Computed values

Q: What does DFT-r2SCAN give for hydrogen interstitial defect in a-In-Ga-O, In/Ga = 2/1 (charge -1, H bonded to an O whose neighbours are Ga at 1.97 Å, In at 2.32 Å, In at 2.41 Å, next O at 1.7 Å from the H) (remark: a learned potential made the glass; this method's wavenumbers just missed their lab check)?
A: The harmonic O–H bond-stretching wavenumber is 2932 1/cm, the oxygen–hydrogen bond length is 1.006 Å and the q_Bader(H) is 0.60 e.

Task: estimate the RPBE result for a single ruthenium atom on the (111) face of iridium (remark: the same calculation in r2SCAN+rVV10 missed its lab check on metal adatoms; functionals disagree on its spin).
Answer: adsorption energy referenced to the isolated gas-phase atom (negative if bound) -4.303 eV